Ir (fcc) sigma-3 (111)[1-10] symmetric tilt grain boundary containing Mo, optimal segregation site, A = 0.77 nm² per solute atom by DFT (r2SCAN) => r_min(Mo–Ir) measured from the solute 2.70 Å, net atomic charge of the Mo solute (Bader) 1.23 e, Voronoi cell volume of the Mo solute 14.0 Å³